Computed values

Crystal & Case & Method & Remark & log10 of the high-pressure-limit rate constant (cm³ molecule⁻¹ s⁻¹) at 100 °C & log10 of the high-pressure-limit rate constant (cm³ molecule⁻¹ s⁻¹) at 200 °C & log10 of the high-pressure-limit rate constant (cm³ molecule⁻¹ s⁻¹) at 300 °C & log10 of the high-pressure-limit rate constant (cm³ molecule⁻¹ s⁻¹) at 400 °C \\
\hline
gas-phase reaction HfCpCl3 + SiH(OSiH3)3 → HfHCpCl2 + SiCl(OSiH3)3 & second reactant: a molecular model of a hydride; surface modeled: silica & transition-state theory with Eckart tunneling on PBE0-D3(BJ)//ωB97X-D3(BJ) & not checked against measurements; another of the model's groups binds in the highest saddle, which may lie too low & -27.3 & -25.3 & -23.9 & -22.9 \\